At the optPBE-vdW level, tetragonal Mo$_2$WAl [P4/mmm, no. 123] shows a density of electronic states g(E) within roughly 0.2 eV on either side of the Fermi level of 0.954 states/eV per atom, a mean carrier speed at the Fermi energy of 3.229 10⁵ m/s, a Hill-averaged shear modulus G$_H$ of 75.00 GPa, a polycrystalline Young's modulus (Hill) of 201.8 GPa, a c$_{11}$ of 284.8 GPa and a c$_{12}$ of 176.8 GPa.